Computed values

compound	space group	case	experimental value	method	remark	result
cubic ruthenium ditelluride	-	(001) slab, 9.7 Å thick layer	-	PBE0@PBE	-	calculated smallest direct gap 1.766 eV
cubic rubidium borohydride	F-43m	(001) slab, 10.4 Å thick layer	-	r2SCAN	-	ionization energy 6.85 eV
ordered Sn0.5Ge0.5O2	P2_1/c	(010) slab, 7.4 Å thick layer	-	HSE06@PBE	-	ionization energy 8.71 eV
ordered Hf0.5Ti0.5Si	P2_1/m	(010) slab, 9.3 Å thick layer	-	PBEsol	-	work function 3.57 eV
L12 NbRu3	-	(111) slab, 4.5 Å thick layer	bulk NbRu3 (phase not stated): band gap = 0 eV (a metal, no gap)	PBEsol	-	calculated band gap 0.00 eV
ordered Si2.25Ge0.75N4	P1	-	-	HSE06@PBE	-	calculated widest gap near the Fermi level 5.468 eV; calculated gap between filled and empty levels 5.468 eV
WC-type niobium nitride	-	(11-20) slab, 5.9 Å thick layer	-	RPBE	doubtful: it includes the strain energy of another functional's geometry	surface energy 2.58 J/m²
C3Si	P-4m2	neutral antisite silicon on the carbon sublattice (Si_C) (next to 2 C and 2 Si), biaxial ε∥ = +1% on (001), 32 atoms/cell	-	PBEsol	-	mean outward shift of the defect site's first shell of neighbours 0.221 Å; largest shift of a host atom 0.256 Å
MgFe2O3	I4/mmm	(001) slab, 6.4 Å thick layer	-	LDA	-	calculated band gap 0.00 eV
VSi2 (vanadium disilicide)	-	(001)-oriented film, thickness ≈ 10 Å, Ta substituted for the outermost V	-	rVV10	-	density of states within about 0.2 eV of the Fermi level 0.640 states/eV per atom
ordered Ba0.75Ca0.25H2	Pm-3m	neutral hydrogen-site vacancy (V_H), 48 atoms per supercell	-	PBE	doubtful	calculated widest gap near the Fermi level 0.693 eV; calculated gap between filled and empty levels 0.000 eV
AgPt3Au2	C2	(100) slab, 7.0 Å thick layer	-	r2SCAN	-	work function 5.54 eV
NbWTe4	P-6m2	phosphorus-on-tellurium substitution (P_Te) (next to 3 W), substitution level 1/16	-	PET-OMat-S (machine-learned potential)	doubtful: it includes the strain energy of another functional's geometry	substitution energy 0.32 eV
ordered Sc0.6Al0.4N	C2/m	yttrium-on-scandium substitution (Y_Sc) (site 2 of 2), substitution level 1/9	-	PBE	doubtful: it includes the strain energy of another functional's geometry	substitution energy 1.27 eV
alpha-germanium nitride	-	neutral nitrogen interstitial (N_i), 28 atoms per supercell	-	PBEsol+D3(BJ)	-	net spin moment of the cell 1 μB; largest spin moment on one atom 0.726 μB
SiO2 (silica)	-	(0001)-oriented film, thickness ≈ 7 Å, Se substituted for the outermost O	-	PBE	-	mean distance to the nearest neighbour 1.701 Å; height between the outermost atoms 8.500 Å; distance from a replaced site to the nearest atom of the rest of the film 2.081 Å
Ru2Al3	I4/mmm	(001) slab, 14.3 Å thick layer	-	PBEsol	-	mean distance to the nearest neighbour 2.518 Å; distance between the film's outermost nuclei 12.50 Å; shortest distance between two atoms 2.467 Å
ordered MgS0.5Se0.5	P-4m2	antimony-on-selenium substitution (Sb_Se), substitution level 1/8	-	r2SCAN	-	net spin moment of the cell 0.998 μB; largest spin moment on one atom 0.286 μB
MgCd2SeTe2	Cm	-	-	r2SCAN	-	volume 32.4 Å³ per atom
ordered BaZr0.5Ti0.5O3	P4mm	-	-	r2SCAN	-	volume 14.0 Å³ per atom
InGa5Se4S2	Cm	-	-	PET-OMat-S+D3(BJ) (machine-learned potential)	-	volume 24.3 Å³ per atom
monoclinic indium monoselenide	-	2D sheet, 2-layer slab	-	PBE+D3	-	ionization energy 5.39 eV
ordered Na0.75Li1.25O	P-43m	-	-	PBEsol+D3(BJ)	-	electron effective mass 0.50 electron masses
CuAl3	P4/mmm	(110) surface, 7.9 Å film	-	PBE	doubtful: the k-mesh, or the interpolation on it, may be too coarse	density of states within about 0.2 eV of the Fermi level 0.424 states/eV per atom
WTiC2	P-6m2	(11-20) slab, 3.6 Å thick layer	-	PBEsol	doubtful: the k-mesh, or the interpolation on it, may be too coarse	density of states within about 0.2 eV of the Fermi level 0.639 states/eV per atom
ZrSeF2	P4/mmm	niobium-on-zirconium substitution (Nb_Zr), substitution level 1/8	-	r2SCAN	-	substitution energy 3.10 eV
ordered Mg0.5Cd0.5F2	Cmmm	(100) slab, 13.9 Å thick layer	-	LDA	-	electron affinity 5.55 eV
LiPtAl2	Fm-3m	-	-	LDA	-	density of states within about 0.4 eV of the Fermi level 0.214 states/eV per atom
Fe3CoPdNi	Amm2	(010) surface, 5.5 Å film	-	PBEsol	-	surface energy 2.54 J/m²
wurtzite boron nitride	-	(11-20) slab, 6.4 Å thick layer	-	PBE	doubtful: it includes the strain energy of another functional's geometry	surface energy 2.23 J/m²
rock-salt lead selenide	Fm-3m	neutral selenium-site vacancy (V_Se), 32-atom host supercell, Pb-rich regime	-	PBEsol	doubtful	formation energy 1.25 eV
PtInGa	F-43m	(110) surface, 10.9 Å film	-	PBEsol	-	calculated band gap 0.00 eV